DFT results

r²SCAN run on Ti₂Mn₃Al [P6₃/mmc, hexagonal] finished: K_0 = 77 GPa